Calculated properties

When H at an interstitial site in amorphous InGaZnO4 formed by cooling at 270 K/ps (168-atom sample no. 4) is calculated with HSE06 (relaxed in HSE06) (remark: a learned potential made the glass; not checked against measurements; the RPA puts such levels lower in energy), the conduction band minimum minus the (+1/-1) transition level from the lowest formation energy over sites in each charge state (only the hydride included for -1) is -0.72 eV and the E_CBM − ε(+1/-1), each charge state in its own ground-state site is -0.29 eV.